Computed values

Q: What does RPBE give for Mo diffusion along the (11-23)[1-100] symmetric tilt grain boundary in hcp Ru (remark: the same calculation in r2SCAN missed its lab check; may depend on the cell's width)?
A: The migration energy of the Mo interstitial or interstitialcy along [11$\bar{2}$$\bar{2}$] is 1.38 eV.